When HfNH (space group F-43m) is calculated with DFT-r2SCAN, the isotropic Poisson ratio (VRH) is 0.276, the longitudinal wave speed cL in a polycrystal is 5.940 km/s, the transverse sound velocity vt of the polycrystalline aggregate is 3.302 km/s and the elastic Debye temperature θD is 507.5 K.